Simulation summary

crystal	symmetry	theory	remark	energy of mixing from Zn4SSeTe2 and Hg4SSeTe2 in the P-4m2 structure [meV/atom]
Zn3HgSSeTe2	Fmm2, orthorhombic	hybrid DFT (HSE06)	doubtful: it includes the strain energy of another functional's geometry	6.247